Calculated properties

With PET-MAD-S 1.6 (machine-learned potential), we obtain for Ti2NbN3 (P-3m1, trigonal) a C44 of 183.8 GPa, a Poisson's ratio from the Hill-averaged bulk and shear moduli of 0.281, a speed of sound (longitudinal, polycrystalline) of 8.281 km s⁻¹, a S-wave velocity of the polycrystalline material of 4.568 km s⁻¹ and a Debye temperature from elastic constants of 705.1 K.

With MACE-MPA-0 (machine-learned potential), we obtain for ordered CGe2.5Si2.5 (P3m1, trigonal) a C44 of 34.53 GPa.

Calculations on wurtzite gallium phosphide with PET-OMat-S (machine-learned potential) yield a C44 of 39.48 GPa, a Poisson's ratio from the Hill-averaged bulk and shear moduli of 0.245, a HV (empirical estimate) of 7.137 GPa, a speed of sound (longitudinal, polycrystalline) of 5.914 km s⁻¹, a S-wave velocity of the polycrystalline material of 3.438 km s⁻¹ and a Debye temperature from elastic constants of 412.2 K. Experiment gives GaP (F-43m) a Vickers hardness of 9.4 GPa (50 g load), a longitudinal speed of sound of 6.32 km/s (298 K) and a transverse speed of sound of 3.75 km/s. Experiment gives GaP (sphalerite, F-43m) a Debye temperature of 446 K. Experiment gives GaP (zincblende, F-43m) a Poisson's ratio of 0.307.

With r2SCAN meta-GGA, we obtain for Cu3Au-type TiZn3 a C44 of 85.22 GPa, a Poisson's ratio from the Hill-averaged bulk and shear moduli of 0.315, a speed of sound (longitudinal, polycrystalline) of 5.050 km s⁻¹, a S-wave velocity of the polycrystalline material of 2.624 km s⁻¹ and a Debye temperature from elastic constants of 357.5 K.